Task: estimate the collision theory for hard spheres 5 Å across result for the gas-phase reaction Al(CH3CH(CH3)O)(CH3)2 + Si(OH)2(OSiH3)2 → Al(OSi(OH)(OSiH3)2)(CH3)2 + CH3CH(CH3)OH (second reactant: a molecular model of a geminal silanol; surface modeled: silica) (remark: not checked against measurements; no saddle was found, and the real rate may be far lower; the pair has a much lower bound form, so the molecule may stay on the site instead).
Answer: log10 of the upper-bound bimolecular rate constant in cm³/(molecule·s) at 100 °C (high-pressure limit) -9.6, log10 of the upper-bound bimolecular rate constant in cm³/(molecule·s) at 200 °C (high-pressure limit) -9.5, log10 of the upper-bound bimolecular rate constant in cm³/(molecule·s) at 300 °C (high-pressure limit) -9.5 and log10 of the upper-bound bimolecular rate constant in cm³/(molecule·s) at 400 °C (high-pressure limit) -9.5